Relaxed structures from a DFT study of the reaction Zr-O-H* + Sn(NMe2)4 → Zr-O-Sn(NMe2)3* + HNMe2 (next cycle's ligand exchange; following O-H* + ZrCl4 → O-ZrCl3* + HCl and then O-ZrCl3* + H2O → O-ZrCl2(OH)* + HCl and then O-ZrCl2(OH)* + H2O → O-ZrCl(OH)2* + HCl and then O-ZrCl(OH)2* + H2O → O-Zr(OH)3* + HCl; the grafted Zr is bonded to one O and one OH of the surface) on α-cristobalite SiO2(101) with 4.9 single silanols per nm²

They can include metastable forms, forms that only their symmetry keeps from distorting, and reference structures, such as a clean host or a free molecule. Many lattices were held, and may come from another functional. Learned potentials proposed many of the starting structures, and made any amorphous part.

A slab (8 C, 42 H, 4 N, 67 O, 32 Si, 1 Sn and 1 Zr atoms), relaxed in r2SCAN+rVV10 with the first 40 atoms held:
155
Lattice="12.8567 0 0 -2.0524 12.6918 0 0 0 30" pbc="T T F"
H 7.08 2.814 6
H 3.353 5.987 6
H -0.375 9.16 6
H 8.755 12.333 6
H 1.73 0.184 6.474
H 10.859 3.357 6.474
H 7.132 6.53 6.474
H 3.405 9.703 6.474
O 5.86 1.102 7.332
O 2.133 4.275 7.332
O 11.262 7.448 7.332
O 7.535 10.621 7.332
Si 6.589 2.542 7.355
Si 2.862 5.715 7.355
Si -0.866 8.888 7.355
Si 8.264 12.061 7.355
Si 2.254 0.294 7.843
O 9.266 0.518 7.774
Si 11.383 3.467 7.843
O 5.539 3.691 7.774
Si 7.656 6.64 7.843
O 1.812 6.864 7.774
Si 3.929 9.813 7.843
O 10.942 10.037 7.774
O 0 2.816 7.898
O 9.129 5.989 7.898
O 5.402 9.162 7.898
O 1.675 12.335 7.898
Si 5.232 0.017 8.345
O 2.383 1.84 8.29
Si 1.505 3.19 8.345
O 11.512 5.013 8.29
Si 10.634 6.363 8.345
O 7.785 8.186 8.29
Si 6.907 9.536 8.345
O 4.058 11.358 8.29
O 7.806 2.577 8.414
O 4.078 5.75 8.414
O 0.351 8.923 8.414
O 9.48 12.096 8.414
Si 1.648 8.063 8.849
Si 10.78 11.238 8.849
Si 9.107 1.718 8.854
O 10.408 2.675 8.866
Si 5.378 4.895 8.856
O 6.683 5.847 8.864
O 2.953 9.018 8.866
O -0.774 12.194 8.865
O 5.233 0.662 9.825
O 1.538 3.836 9.821
O 10.634 7.011 9.825
O 6.957 10.172 9.822
O 1.432 7.455 10.328
O 10.579 10.658 10.341
O 8.927 1.133 10.355
O 5.188 4.353 10.367
O 0.072 2.182 11.23
O 5.486 8.502 11.22
Si 4.572 0.437 11.279
Si 0.864 3.596 11.261
O 9.207 5.358 11.266
Si 9.983 6.784 11.281
Si 6.283 9.908 11.255
O 1.736 11.717 11.28
O 3.591 1.663 11.638
O -0.155 4.806 11.585
O 8.972 7.991 11.642
O 5.259 11.131 11.552
Si 1.932 7.685 11.85
Si 9.414 1.353 11.886
Si 5.661 4.571 11.903
Si 11.091 10.875 11.862
O 7.125 3.933 12.139
O 3.4 7.051 12.068
O -0.308 10.228 12.079
O 10.887 0.758 12.152
O 2.075 9.254 12.18
O -1.631 12.446 12.219
O 9.492 2.919 12.26
O 5.787 6.13 12.312
O 5.781 0.451 12.368
Si 12.444 1.126 12.366
O 2.008 3.613 12.402
Si 8.672 4.308 12.383
O 11.162 6.792 12.389
Si 4.922 7.498 12.375
O 7.419 9.947 12.404
Si 1.233 10.623 12.379
Si -0.378 5.924 12.738
Si 5.035 12.265 12.671
O 8.371 0.538 12.838
Si 3.344 2.783 12.793
O 0.893 6.922 12.833
Si 8.772 9.129 12.788
O 10.03 10.139 12.834
O 4.609 3.794 12.856
O -0.166 1.79 13.838
O 5.149 8.24 13.795
O 1.501 11.194 13.849
O 8.852 4.944 13.867
H 9.748 5.181 14.145
H 5.12 10.578 14.135
O 4.694 11.452 14.084
H 0.751 1.762 14.154
O 3.017 2.119 14.228
O -0.707 5.196 14.159
H -0.388 4.293 14.276
O 8.627 8.497 14.271
H 7.825 7.989 14.437
H 4.415 8.572 14.391
H 3.716 1.555 14.658
H 6.893 3.963 15.117
H 5.801 1.162 15.178
H 8.835 2.734 15.226
O 4.962 0.664 15.351
O 3.462 9.406 15.4
Zr 2.679 11.329 15.456
H 5.38 3.405 15.843
H 2.975 8.738 15.895
C 6.461 3.465 15.991
H 8.957 1.217 16.122
N 7.039 2.117 16.102
C 8.499 2.21 16.127
H 6.089 11.934 16.063
H 5.705 10.247 16.46
H 3.699 2.725 16.805
O 1.322 11.164 16.849
C 5.708 11.276 16.844
H 6.667 4.101 16.866
H 0.366 11.113 16.893
H 8.881 2.764 16.999
H 2.773 1.257 17.144
N 4.333 11.655 17.227
C 3.338 2.082 17.607
Sn 6.214 1.059 17.693
H 6.388 11.306 17.703
H 2.637 2.669 18.217
H 4.058 9.787 18.165
H 9.178 0.555 18.41
C 3.966 10.852 18.411
N 4.424 1.624 18.457
H 2.933 11.047 18.699
H 1.246 12.663 19.212
N 7.453 1.39 19.283
H 4.632 11.061 19.261
C 8.77 0.805 19.391
C 3.914 0.818 19.557
H 9.466 1.52 19.857
H 6.739 12.581 20.01
H 4.728 0.42 20.168
H 3.287 1.443 20.21
H 6.01 2.396 20.426
C 6.969 1.89 20.551
H 7.682 2.62 20.964
H 6.846 1.096 21.309

A slab (8 C, 42 H, 4 N, 67 O, 32 Si, 1 Sn and 1 Zr atoms), relaxed in r2SCAN+rVV10 with the first 40 atoms held:
155
Lattice="12.8567 0 0 -2.0524 12.6918 0 0 0 30" pbc="T T F"
H 7.08 2.814 6
H 3.353 5.987 6
H -0.375 9.16 6
H 8.755 12.333 6
H 1.73 0.184 6.474
H 10.859 3.357 6.474
H 7.132 6.53 6.474
H 3.405 9.703 6.474
O 5.86 1.102 7.332
O 2.133 4.275 7.332
O 11.262 7.448 7.332
O 7.535 10.621 7.332
Si 6.589 2.542 7.355
Si 2.862 5.715 7.355
Si -0.866 8.888 7.355
Si 8.264 12.061 7.355
Si 2.254 0.294 7.843
O 9.266 0.518 7.774
Si 11.383 3.467 7.843
O 5.539 3.691 7.774
Si 7.656 6.64 7.843
O 1.812 6.864 7.774
Si 3.929 9.813 7.843
O 10.942 10.037 7.774
O 0 2.816 7.898
O 9.129 5.989 7.898
O 5.402 9.162 7.898
O 1.675 12.335 7.898
Si 5.232 0.017 8.345
O 2.383 1.84 8.29
Si 1.505 3.19 8.345
O 11.512 5.013 8.29
Si 10.634 6.363 8.345
O 7.785 8.186 8.29
Si 6.907 9.536 8.345
O 4.058 11.358 8.29
O 7.806 2.577 8.414
O 4.078 5.75 8.414
O 0.351 8.923 8.414
O 9.48 12.096 8.414
Si 9.108 1.72 8.848
Si 1.653 8.062 8.85
O 10.408 2.678 8.866
Si 5.377 4.891 8.854
O 6.681 5.846 8.865
O 2.951 9.023 8.865
Si 10.782 11.238 8.85
O -0.776 12.196 8.867
O 5.23 0.694 9.807
O 1.533 3.845 9.817
O 10.668 7.013 9.82
O 6.875 10.181 9.832
O 8.951 1.133 10.349
O 5.186 4.301 10.346
O 1.479 7.437 10.329
O 10.592 10.654 10.346
O 9.187 5.389 11.239
Si 4.578 0.477 11.265
O 0.084 2.212 11.263
Si 0.876 3.629 11.266
Si 9.988 6.799 11.262
O 5.46 8.559 11.334
Si 6.246 9.972 11.307
O 1.747 11.749 11.252
O 3.562 1.682 11.62
O -0.147 4.838 11.587
O 8.991 8.03 11.571
O 5.242 11.177 11.701
Si 9.43 1.383 11.872
Si 5.672 4.532 11.874
Si 1.971 7.695 11.852
Si -1.743 10.879 11.864
O 7.142 3.896 12.115
O 3.425 7.064 12.147
O 2.105 9.273 12.131
O -0.281 10.251 12.094
O 10.899 0.78 12.181
O 9.538 2.957 12.221
O 5.82 6.099 12.212
O -1.629 12.452 12.21
O 5.778 0.531 12.344
Si 8.677 4.322 12.349
Si 1.273 10.643 12.346
Si 12.462 1.139 12.378
O 2.026 3.662 12.397
O 11.142 6.798 12.398
Si 4.973 7.46 12.434
O 7.466 10.015 12.378
Si -0.37 5.962 12.734
Si 8.784 9.143 12.731
O 8.387 0.616 12.845
Si 3.341 2.791 12.791
O 0.889 6.972 12.823
O 10.06 10.133 12.849
Si 5.006 12.348 12.806
O 4.632 3.775 12.858
O 8.854 4.963 13.834
O 1.586 11.204 13.813
O -0.134 1.752 13.872
O 5.319 7.97 13.922
H 0.803 1.778 14.138
H 9.74 5.271 14.068
O 2.962 2.129 14.211
O -0.684 5.245 14.166
O 8.587 8.442 14.186
H -0.298 4.372 14.304
H 7.736 7.99 14.284
O 4.748 11.816 14.297
H 4.746 8.629 14.428
H 7.549 1.876 14.61
H 8.703 12.207 14.626
H 3.621 1.564 14.716
H 6.284 11.878 14.968
H 9.955 1.024 15.1
H 6.775 3.386 15.094
Zr 2.856 11.368 15.325
C 10.226 0.022 15.435
C 7.508 2.627 15.399
O 3.866 9.531 15.396
H 8.481 3.129 15.47
H 8.019 10.13 15.527
O 4.689 0.696 15.571
N 6.955 11.943 15.773
H 5.367 1.314 15.895
H 3.342 8.885 15.883
H 6.359 9.958 16.118
C 7.27 10.556 16.196
H 10.871 0.082 16.314
H 0.69 10.338 16.488
N 7.076 2.03 16.663
O 1.571 10.652 16.703
H 7.658 10.557 17.218
Sn 7.788 0.225 17.256
H 6.179 3.739 17.467
N 4.069 11.735 17.612
C 6.978 3.031 17.722
H 4.99 9.821 17.7
H 9.931 2.126 17.912
H 7.904 3.609 17.853
H 5.013 0.81 18.03
H 3.323 9.909 18.275
C 4.286 10.43 18.264
H 2.203 11.99 18.527
C 3.155 12.526 18.475
N 9.152 0.352 18.748
H 6.722 2.57 18.681
C 9.892 1.597 18.869
H 10.929 1.389 19.17
H 4.628 10.538 19.301
H 3.56 12.646 19.491
H 9.459 2.283 19.614
H 6.521 11.353 19.859
C 7.002 12.322 20.002
H 8.01 12.133 20.398
H 8.496 0.181 20.777

A slab (6 C, 35 H, 3 N, 67 O, 32 Si, 1 Sn and 1 Zr atoms), relaxed in r2SCAN+rVV10 with the first 40 atoms held:
145
Lattice="12.8567 0 0 -2.0524 12.6918 0 0 0 30" pbc="T T F"
H 7.08 2.814 6
H 3.353 5.987 6
H -0.375 9.16 6
H 8.755 12.333 6
H 1.73 0.184 6.474
H 10.859 3.357 6.474
H 7.132 6.53 6.474
H 3.405 9.703 6.474
O 5.86 1.102 7.332
O 2.133 4.275 7.332
O 11.262 7.448 7.332
O 7.535 10.621 7.332
Si 6.589 2.542 7.355
Si 2.862 5.715 7.355
Si -0.866 8.888 7.355
Si 8.264 12.061 7.355
Si 2.254 0.294 7.843
O 9.266 0.518 7.774
Si 11.383 3.467 7.843
O 5.539 3.691 7.774
Si 7.656 6.64 7.843
O 1.812 6.864 7.774
Si 3.929 9.813 7.843
O 10.942 10.037 7.774
O 0 2.816 7.898
O 9.129 5.989 7.898
O 5.402 9.162 7.898
O 1.675 12.335 7.898
Si 5.232 0.017 8.345
O 2.383 1.84 8.29
Si 1.505 3.19 8.345
O 11.512 5.013 8.29
Si 10.634 6.363 8.345
O 7.785 8.186 8.29
Si 6.907 9.536 8.345
O 4.058 11.358 8.29
O 7.806 2.577 8.414
O 4.078 5.75 8.414
O 0.351 8.923 8.414
O 9.48 12.096 8.414
Si 9.109 1.721 8.847
Si 1.651 8.063 8.848
O 10.409 2.678 8.865
Si 5.377 4.892 8.854
O 6.68 5.848 8.864
O 2.952 9.022 8.867
Si 10.779 11.238 8.852
O -0.772 12.191 8.866
O 5.238 0.656 9.831
O 1.556 3.839 9.818
O 10.641 7.007 9.828
O 6.913 10.161 9.834
O 8.951 1.131 10.344
O 5.179 4.313 10.348
O 1.455 7.451 10.328
O 10.566 10.672 10.35
O 0.133 2.14 11.211
Si 4.584 0.42 11.287
Si 0.89 3.572 11.255
O 9.168 5.383 11.262
Si 9.986 6.779 11.285
O 5.458 8.533 11.315
Si 6.28 9.923 11.295
O 1.772 11.684 11.276
O -0.161 4.757 11.574
O 8.999 8.003 11.649
O 5.285 11.156 11.647
O 3.581 1.624 11.663
Si 9.465 1.394 11.857
Si 5.679 4.525 11.875
Si 1.949 7.651 11.854
Si 11.097 10.862 11.869
O -0.3 10.201 12.037
O 10.922 0.765 12.134
O 7.142 3.871 12.085
O 3.415 7.025 12.096
O 9.57 2.963 12.194
O 5.817 6.089 12.246
O 2.077 9.218 12.215
O -1.608 12.424 12.259
O 5.781 0.451 12.389
Si 12.48 1.117 12.366
O 2.032 3.608 12.397
Si 8.671 4.3 12.364
O 11.162 6.742 12.397
Si 4.948 7.442 12.417
O 7.45 9.967 12.406
Si 1.234 10.593 12.359
Si -0.375 5.871 12.731
Si 5.085 12.346 12.712
O 8.4 0.64 12.823
Si 3.357 2.768 12.803
O 4.638 3.758 12.847
O 0.892 6.878 12.809
Si 8.784 9.129 12.801
O 10.058 10.119 12.858
O -0.14 1.819 13.821
O 1.458 11.182 13.834
O 8.8 4.895 13.865
O 5.223 8.002 13.905
H 0.767 1.78 14.164
O 3.014 2.131 14.247
H -0.425 4.192 14.206
O -0.655 5.129 14.154
H 9.682 5.125 14.182
O 4.804 11.702 14.214
O 8.592 8.493 14.277
H 7.735 8.078 14.442
H 4.633 8.629 14.403
H 5.27 10.887 14.459
H 3.707 1.634 14.746
H -0.787 7.989 14.81
H 1.63 7.539 15.047
H -1.014 10.492 15.128
Zr 2.713 11.4 15.344
H 3.131 6.673 15.393
O 3.835 9.698 15.436
O 4.959 0.707 15.543
H 5.721 1.291 15.561
C 2.17 6.991 15.82
H 10.611 7.729 15.772
C -1.16 7.868 15.841
H 10.347 10.138 16.012
H 1.593 6.084 16.055
H 3.463 9.039 16.085
C -1.424 10.25 16.122
H -0.724 6.956 16.255
N -0.875 9.02 16.684
H -1.229 11.1 16.782
O 1.666 10.933 16.885
N 2.408 7.844 16.984
Sn 0.961 9.196 17.534
H 4.134 6.866 17.666
C 3.14 7.149 18.037
H 2.637 6.226 18.364
H 3.267 7.8 18.905
N 1.086 9.368 19.55
H 1.141 11.468 19.498
H 0.799 7.306 19.874
C 0.736 10.663 20.116
H -0.352 10.814 20.219
C 0.52 8.269 20.315
H -0.579 8.304 20.388
H 1.175 10.752 21.119
H 0.92 8.288 21.338

A slab (6 C, 35 H, 3 N, 67 O, 32 Si, 1 Sn and 1 Zr atoms), relaxed in r2SCAN+rVV10 with the first 40 atoms held:
145
Lattice="12.8567 0 0 -2.0524 12.6918 0 0 0 30" pbc="T T F"
H 7.08 2.814 6
H 3.353 5.987 6
H -0.375 9.16 6
H 8.755 12.333 6
H 1.73 0.184 6.474
H 10.859 3.357 6.474
H 7.132 6.53 6.474
H 3.405 9.703 6.474
O 5.86 1.102 7.332
O 2.133 4.275 7.332
O 11.262 7.448 7.332
O 7.535 10.621 7.332
Si 6.589 2.542 7.355
Si 2.862 5.715 7.355
Si -0.866 8.888 7.355
Si 8.264 12.061 7.355
Si 2.254 0.294 7.843
O 9.266 0.518 7.774
Si 11.383 3.467 7.843
O 5.539 3.691 7.774
Si 7.656 6.64 7.843
O 1.812 6.864 7.774
Si 3.929 9.813 7.843
O 10.942 10.037 7.774
O 0 2.816 7.898
O 9.129 5.989 7.898
O 5.402 9.162 7.898
O 1.675 12.335 7.898
Si 5.232 0.017 8.345
O 2.383 1.84 8.29
Si 1.505 3.19 8.345
O 11.512 5.013 8.29
Si 10.634 6.363 8.345
O 7.785 8.186 8.29
Si 6.907 9.536 8.345
O 4.058 11.358 8.29
O 7.806 2.577 8.414
O 4.078 5.75 8.414
O 0.351 8.923 8.414
O 9.48 12.096 8.414
Si 9.109 1.721 8.847
Si 1.651 8.063 8.848
O 10.409 2.678 8.865
Si 5.377 4.892 8.854
O 6.68 5.848 8.865
O 2.952 9.022 8.867
Si 10.779 11.238 8.852
O -0.772 12.191 8.866
O 5.239 0.658 9.83
O 1.558 3.837 9.818
O 10.642 7.006 9.828
O 6.914 10.16 9.834
O 8.95 1.131 10.344
O 5.18 4.317 10.35
O 1.453 7.45 10.327
O 10.562 10.672 10.348
O 0.132 2.139 11.211
Si 4.584 0.419 11.285
Si 0.892 3.57 11.256
O 9.173 5.379 11.262
Si 9.987 6.777 11.285
O 5.462 8.528 11.317
Si 6.282 9.92 11.295
O 1.773 11.682 11.267
O -0.157 4.757 11.571
O 5.284 11.151 11.647
O 3.58 1.621 11.665
O 9 7.999 11.651
Si 9.464 1.39 11.858
Si 5.68 4.526 11.878
Si 1.949 7.651 11.853
Si 11.096 10.86 11.866
O -0.301 10.198 12.026
O 10.922 0.762 12.132
O 7.143 3.873 12.087
O 3.415 7.024 12.093
O 9.568 2.959 12.198
O 2.078 9.219 12.213
O 5.816 6.089 12.257
Si 1.233 10.592 12.35
O -1.608 12.422 12.257
O 5.78 0.447 12.388
Si 12.48 1.114 12.365
O 2.032 3.605 12.399
Si 8.673 4.298 12.366
O 11.164 6.74 12.397
Si 4.946 7.442 12.421
O 7.453 9.966 12.405
Si -0.372 5.869 12.73
Si 5.083 12.34 12.712
O 8.399 0.634 12.823
Si 3.359 2.765 12.805
O 4.639 3.755 12.847
O 0.894 6.878 12.81
Si 8.786 9.127 12.801
O 10.062 10.115 12.858
O -0.141 1.815 13.821
O 1.452 11.186 13.822
O 8.806 4.896 13.866
O 5.214 8.009 13.907
H 0.765 1.774 14.166
H -0.422 4.185 14.199
O -0.65 5.123 14.151
H 9.69 5.121 14.182
O 4.798 11.694 14.211
O 3.018 2.134 14.251
O 8.591 8.494 14.278
H 7.736 8.077 14.442
H 4.619 8.627 14.411
H 5.266 10.882 14.458
H 3.71 1.634 14.75
H -0.769 8.062 14.768
H 1.68 7.482 15.068
H -1.19 10.515 15.276
Zr 2.7 11.392 15.338
O 3.823 9.694 15.448
H 3.17 6.633 15.498
O 4.954 0.697 15.553
H 5.719 1.277 15.583
H 10.63 7.661 15.68
C -1.15 7.846 15.781
C 2.195 6.968 15.882
H 1.613 6.07 16.136
H -0.679 6.927 16.134
H 3.447 9.043 16.106
H 10.208 10 16.141
C -1.572 10.174 16.252
N -0.94 8.941 16.717
O 1.635 10.918 16.864
N 2.397 7.871 17.015
H -1.424 10.98 16.976
Sn 0.892 9.204 17.527
H 4.055 6.862 17.817
C 3.058 7.199 18.13
H 2.506 6.314 18.483
H 3.183 7.884 18.972
N 0.743 9.53 19.509
H 2.236 11.002 19.529
H -0.678 8.008 19.779
C 1.793 10.257 20.194
C 0.123 8.509 20.331
H 2.599 9.606 20.576
H 0.833 7.743 20.687
H 1.372 10.789 21.059
H -0.329 8.971 21.221

A slab (6 C, 35 H, 3 N, 67 O, 32 Si, 1 Sn and 1 Zr atoms), relaxed in r2SCAN+rVV10 with the first 40 atoms held:
145
Lattice="12.8567 0 0 -2.0524 12.6918 0 0 0 30" pbc="T T F"
H 7.08 2.814 6
H 3.353 5.987 6
H -0.375 9.16 6
H 8.755 12.333 6
H 1.73 0.184 6.474
H 10.859 3.357 6.474
H 7.132 6.53 6.474
H 3.405 9.703 6.474
O 5.86 1.102 7.332
O 2.133 4.275 7.332
O 11.262 7.448 7.332
O 7.535 10.621 7.332
Si 6.589 2.542 7.355
Si 2.862 5.715 7.355
Si -0.866 8.888 7.355
Si 8.264 12.061 7.355
Si 2.254 0.294 7.843
O 9.266 0.518 7.774
Si 11.383 3.467 7.843
O 5.539 3.691 7.774
Si 7.656 6.64 7.843
O 1.812 6.864 7.774
Si 3.929 9.813 7.843
O 10.942 10.037 7.774
O 0 2.816 7.898
O 9.129 5.989 7.898
O 5.402 9.162 7.898
O 1.675 12.335 7.898
Si 5.232 0.017 8.345
O 2.383 1.84 8.29
Si 1.505 3.19 8.345
O 11.512 5.013 8.29
Si 10.634 6.363 8.345
O 7.785 8.186 8.29
Si 6.907 9.536 8.345
O 4.058 11.358 8.29
O 7.806 2.577 8.414
O 4.078 5.75 8.414
O 0.351 8.923 8.414
O 9.48 12.096 8.414
Si 1.646 8.065 8.843
Si 9.107 1.718 8.857
O 10.409 2.674 8.867
Si 5.378 4.896 8.854
O 6.684 5.846 8.865
O 2.954 9.015 8.869
Si 10.781 11.238 8.853
O -0.773 12.194 8.866
O 5.234 0.663 9.826
O 1.546 3.827 9.825
O 10.661 6.996 9.829
O 6.951 10.161 9.834
O 1.389 7.46 10.315
O 10.59 10.661 10.348
O 8.926 1.146 10.363
O 5.183 4.351 10.362
O 0.122 2.103 11.204
O 5.549 8.448 11.236
O 1.814 11.628 11.239
Si 4.6 0.378 11.281
Si 0.885 3.532 11.26
O 9.269 5.294 11.26
Si 10.029 6.727 11.284
Si 6.328 9.862 11.29
O -0.168 4.705 11.611
O 5.289 11.053 11.647
O 3.579 1.557 11.692
O 8.998 7.911 11.651
Si 1.949 7.62 11.819
Si 9.425 1.329 11.896
Si 5.675 4.535 11.895
O 3.422 6.975 11.921
Si -1.74 10.839 11.871
O 10.903 0.727 12.125
O 7.15 3.91 12.091
O -0.272 10.204 12.056
O 2.079 9.171 12.244
O 9.511 2.885 12.317
O -1.619 12.4 12.274
O 5.811 0.405 12.362
Si 12.457 1.085 12.36
O 2.033 3.552 12.397
Si 8.689 4.275 12.383
O 5.776 6.077 12.368
O 11.21 6.742 12.391
Si 4.911 7.455 12.354
O 7.486 9.887 12.416
Si 1.274 10.573 12.361
Si -0.35 5.846 12.746
Si 5.059 12.223 12.726
O 8.391 0.509 12.846
Si 3.366 2.725 12.805
O 4.65 3.712 12.836
O 0.951 6.808 12.807
Si 8.826 9.051 12.798
O 10.079 10.068 12.836
O -0.174 1.799 13.814
O 4.952 8.25 13.753
O 1.538 11.214 13.804
O 8.827 4.961 13.856
H 0.728 1.749 14.164
O -0.662 5.149 14.186
H 9.727 5.063 14.196
O 4.679 11.536 14.184
O 3.06 2.138 14.279
H -0.395 4.225 14.281
H 8.296 7.517 14.316
O 8.714 8.383 14.268
H 4.973 10.62 14.334
H 3.701 5.407 14.589
H 4.486 7.834 14.571
H 0.878 8.317 14.734
H 3.834 1.774 14.781
H 2.18 6.174 15.088
H 5.974 1.388 15.352
C 3.176 5.882 15.428
Zr 2.562 11.671 15.439
O 5.14 0.928 15.47
H -0.661 7.865 15.47
H 5.82 6.156 15.631
C 0.236 8.486 15.602
H -0.08 9.54 15.598
N 3.937 7.053 15.88
H 3.063 5.124 16.216
O 3.51 10.134 16.173
C 5.244 6.66 16.419
H 5.804 7.542 16.739
N 0.919 8.108 16.832
O 1.14 11.745 16.775
Sn 2.908 8.447 17.001
H 0.386 12.279 17.026
H 5.164 5.969 17.269
H -0.799 7.78 17.983
C 0.111 8.396 18.008
H -0.197 9.452 18.065
H 0.656 8.147 18.923
N 3.649 8.462 18.88
H 3.679 10.559 18.978
H 3.498 6.372 19.093
C 3.565 9.696 19.64
C 3.475 7.281 19.704
H 2.612 9.806 20.185
H 2.53 7.279 20.274
H 4.295 7.207 20.433
H 4.376 9.732 20.38

A slab (6 C, 35 H, 3 N, 67 O, 32 Si, 1 Sn and 1 Zr atoms), relaxed in r2SCAN+rVV10 with the first 40 atoms held:
145
Lattice="12.8567 0 0 -2.0524 12.6918 0 0 0 30" pbc="T T F"
H 7.08 2.814 6
H 3.353 5.987 6
H -0.375 9.16 6
H 8.755 12.333 6
H 1.73 0.184 6.474
H 10.859 3.357 6.474
H 7.132 6.53 6.474
H 3.405 9.703 6.474
O 5.86 1.102 7.332
O 2.133 4.275 7.332
O 11.262 7.448 7.332
O 7.535 10.621 7.332
Si 6.589 2.542 7.355
Si 2.862 5.715 7.355
Si -0.866 8.888 7.355
Si 8.264 12.061 7.355
Si 2.254 0.294 7.843
O 9.266 0.518 7.774
Si 11.383 3.467 7.843
O 5.539 3.691 7.774
Si 7.656 6.64 7.843
O 1.812 6.864 7.774
Si 3.929 9.813 7.843
O 10.942 10.037 7.774
O 0 2.816 7.898
O 9.129 5.989 7.898
O 5.402 9.162 7.898
O 1.675 12.335 7.898
Si 5.232 0.017 8.345
O 2.383 1.84 8.29
Si 1.505 3.19 8.345
O 11.512 5.013 8.29
Si 10.634 6.363 8.345
O 7.785 8.186 8.29
Si 6.907 9.536 8.345
O 4.058 11.358 8.29
O 7.806 2.577 8.414
O 4.078 5.75 8.414
O 0.351 8.923 8.414
O 9.48 12.096 8.414
Si 1.65 8.062 8.849
Si 9.109 1.72 8.85
O 10.408 2.678 8.866
Si 5.378 4.892 8.853
O 6.68 5.849 8.865
O 2.952 9.022 8.867
Si 10.781 11.238 8.852
O -0.774 12.195 8.866
O 5.231 0.669 9.824
O 1.535 3.852 9.812
O 10.636 7.022 9.821
O 6.921 10.168 9.83
O 5.193 4.31 10.35
O 1.454 7.441 10.326
O 10.59 10.66 10.347
O 8.949 1.136 10.353
O 0.086 2.203 11.237
Si 4.566 0.463 11.278
Si 0.866 3.625 11.255
O 9.174 5.402 11.257
Si 9.975 6.812 11.276
O 5.444 8.557 11.305
Si 6.269 9.944 11.284
O 1.737 11.738 11.287
O 3.575 1.682 11.635
O -0.162 4.829 11.575
O 8.979 8.033 11.631
O 5.269 11.182 11.608
Si 1.947 7.68 11.849
Si 9.444 1.397 11.875
Si 5.674 4.546 11.879
Si -1.757 10.888 11.869
O 7.139 3.91 12.135
O 3.408 7.047 12.108
O 2.089 9.257 12.147
O -0.3 10.241 12.099
O 10.904 0.786 12.174
O 9.539 2.968 12.212
O 5.814 6.116 12.224
O -1.62 12.461 12.21
O 5.77 0.495 12.371
Si 12.467 1.147 12.377
O 2.021 3.667 12.381
Si 8.679 4.33 12.371
O 11.15 6.807 12.389
Si 4.943 7.464 12.407
O 7.429 9.991 12.408
Si 1.25 10.622 12.367
Si -0.385 5.944 12.732
Si 5.046 12.351 12.691
O 8.378 0.628 12.837
Si 3.335 2.809 12.789
O 0.886 6.943 12.828
Si 8.774 9.159 12.789
O 10.04 10.159 12.848
O 4.623 3.795 12.853
O -0.12 1.802 13.845
O 1.551 11.163 13.845
O 8.866 4.952 13.858
O 5.242 8.021 13.892
H 0.809 1.804 14.134
H 9.766 5.196 14.118
O 2.961 2.159 14.215
O -0.714 5.214 14.152
O 4.726 11.645 14.162
H -0.371 4.32 14.276
O 8.599 8.514 14.264
H 7.763 8.053 14.411
H 4.625 8.596 14.417
H 5.221 10.838 14.373
H 3.632 1.589 14.694
H 8.424 2.225 15.011
H 6.448 3.902 14.971
Zr 2.697 11.354 15.444
O 4.714 0.693 15.47
O 3.813 9.588 15.474
C 8.48 2.469 16.083
C 6.611 4.012 16.052
H 3.536 8.936 16.126
H 9.155 3.328 16.181
H 7.292 4.859 16.195
H 6.094 12.171 16.162
H 5.653 4.258 16.522
H 8.931 1.628 16.613
N 7.193 2.82 16.676
H 0.533 10.543 16.898
O 1.434 10.867 16.854
Sn 5.802 1.384 16.971
H 5.831 10.637 17.01
C 5.723 11.726 17.086
N 4.307 12.062 17.298
H 3.027 0.725 17.786
H 6.355 12.073 17.916
H 2.459 2.341 18.241
N 4.55 2.05 18.371
C 3.194 1.556 18.477
H 3.966 10.444 18.599
C 3.883 11.538 18.607
H 2.842 11.793 18.806
H 4.172 4.026 19.022
H 5.875 3.525 19.058
C 4.851 3.181 19.22
H 4.511 11.92 19.424
H 2.981 1.196 19.496
H 4.745 2.919 20.285
